VMoB2 (Pmc21, orthorhombic) was studied in RPA@r²SCAN, where its energy of mixing from VB and MoB in the Pnma structure equals -22.30 meV/atom.